When TiPt7Si5Ge3 [Pm] (+2.25% uniaxial strain along [100]) is calculated with DFT-PBEsol, the strain averaged over the two transverse directions is -0.802 %.